Computed values

r2SCAN meta-GGA run on FrK2Sc(PO4)2 in P-3m1, #164 finished: calculated least direct gap = 4.86 eV, calculated band gap with spin-orbit coupling = 4.75 eV, calculated least direct gap with spin-orbit coupling = 4.84 eV